{"compound": "BaI₂O₆", "space_group": "C2/c", "system": "(0 1 0)-oriented surface, slab thickness = 7.9 Å", "method": "HSE06", "computed smallest direct gap [eV]": 5.038}
{"compound": "anti-Ruddlesden–Popper Ca₄Bi₂O", "system": "sulfur-for-oxygen substitution (S_{O}), 1/5 substitution", "method": "LDA", "remark": "doubtful: it includes the strain energy of another functional's geometry", "substitution energy [eV]": 2.58}
{"compound": "Sr₂Cu₃ZnSn₄", "space_group": "C222", "system": "indium-for-tin substitution (In_{Sn}) (site 1 of 3), 1/12 substitution", "method": "PBEsol", "density of states within about 0.4 eV of the Fermi level [states/eV per atom]": 0.354}
{"compound": "Zr₅Ru₄Ni", "space_group": "P4/mmm", "system": "(1 1 0)-oriented surface, slab thickness = 9.1 Å", "method": "r2SCAN+rVV10", "remark": "doubtful: it includes the strain energy of another functional's geometry", "surface energy [J/m2]": 2.32}